Calculated properties

[r2SCAN] W at the Σ11 STGB (boundary plane (113), tilt axis [1-10]) in fcc Rh, solute coverage 1.19 atoms/nm² (remark: this method missed its lab check; the solute's site lies off the boundary plane): E_seg at the most stable site (reference: most stable site in bulk Rh, negative = bound) = -0.01 eV